Calculated properties

Formula; Symmetry; Method; ⟨ħω_p⟩ [eV]
rock salt NbC; Fm-3m; r2SCAN, from the Fermi surface; 7.71
TiWN3; Imm2; r2SCAN, from the Fermi surface; 3.88
Zr2S3; R-3m; r2SCAN+rVV10, from the Fermi surface; 2.97
AuHg3; Pm-3m; r2SCAN, from the Fermi surface; 7.89
CaHf3S6; C2/m; r2SCAN+rVV10, from the Fermi surface; 3.75
Hf3Ti; P-6m2; r2SCAN, from the Fermi surface; 3.83
Cu3AuH; Pm-3m; r2SCAN, from the Fermi surface; 6.83
SrInSn4; Immm; r2SCAN, from the Fermi surface; 4.84